{"formula": "AgRuTeO6", "sg": "P-31c", "xc": "r2SCAN meta-GGA", "average on-site IFC (Ag) [N/m]": 57, "average on-site IFC (Ru) [N/m]": 551, "average on-site IFC (Te) [N/m]": 588, "average on-site IFC (O) [N/m]": 213}
{"formula": "Cs2VF4", "sg": "I4/mmm", "xc": "r2SCAN+U", "root-mean-square displacement of cesium along the c axis at 298 K [Å]": 0.122, "√⟨u_⊥c²⟩ of Cs at 298 K [Å]": 0.118, "root-mean-square displacement of vanadium along the c axis at 298 K [Å]": 0.099, "√⟨u_⊥c²⟩ of V at 298 K [Å]": 0.083, "root-mean-square displacement of fluorine along the c axis at 298 K [Å]": 0.124, "√⟨u_⊥c²⟩ of F at 298 K [Å]": 0.121}